Q: What does HSE06 (partly with r²SCAN force constants) + T-matrix give for F on P's site in zinc-blende BP (space group F-43m) (charge +1, 1 unpaired electron, F relaxed off the site) (remark: not checked against measurements; leaves out scattering by the defect's spin or reorientation; from a small supercell, whose images affect the defect strongly)?
A: The lowest resonant phonon-scattering frequency (sharp or broad, from the scattering phase shifts) is 4.1 THz.